DFT results

vdW-DF2 predicts that a neutral Ga vacancy (VGa) (5-fold site) in La2Au4Ga3Sb (No. 115) (30-atom simulation cell) has a DOS near E_F (about ±0.4 eV) of 0.534 states/eV per atom.